SnMgCa3Te5 [R3m] was studied in r²SCAN+rVV10, where its bulk modulus B0 equals 44 GPa. Within DFT (r2SCAN), ScLu4Gd3H8O8 [P1] is found to have a bulk modulus B0 of 94 GPa. GeTeO5 [P21/c] was studied in DFT (r2SCAN), where its bulk modulus B0 equals 143 GPa. PbFe7(SO4)8(OH)7·H2O [P1] was studied in r²SCAN+U+rVV10, where its bulk modulus B0 equals 63 GPa. Within r²SCAN+rVV10, Th2TeSe3 [Pmn21] is found to have a bulk modulus B0 of 88 GPa. Th7Ge2Si11 [Pm] was studied in DFT (r2SCAN), where its bulk modulus B0 equals 107 GPa. Cr4LiN5 [R-3m] was studied in DFT (r2SCAN), where its bulk modulus B0 equals 200 GPa. Within DFT (r2SCAN), Li2B5C2N3 [C2221] is found to have a bulk modulus B0 of 128 GPa. Within DFT (r2SCAN), Zr5ZnCe2N10 [Cm] is found to have a bulk modulus B0 of 194 GPa. Zr3Ru4Bi [P4/mmm] was studied in r²SCAN+rVV10, where its bulk modulus B0 equals 178 GPa. Within r²SCAN+U, SnFe6K6Si17O48 [P1] is found to have a bulk modulus B0 of 53 GPa. Within r²SCAN+rVV10, Ca3CdZnAs2S2 [P2/m] is found to have a bulk modulus B0 of 62 GPa.